Computed values

Calculations on sphalerite-type CdSe (+2.25% shear deformation between [001] and [110]) with HSEsol yield a calculated smallest direct gap of 1.323 eV. In the lab, unstrained CdSe (sphalerite, F-43m) shows a band gap of 1.7 eV (300 K, direct).
Calculations on Fe2Co3Ni3 (Fmmm) (-4.5% uniaxial strain along [010], other dimensions held) with PBEsol yield a density of states within about 0.2 eV of the Fermi level of 0.875 states/eV per atom, a spin polarisation near the Fermi level of -47.52 %, a largest spin moment on one atom of 2.573 μB, an energy relative to the unstrained cell of 22.02 meV/atom and a uniaxial stress, positive in tension of -15.06 GPa.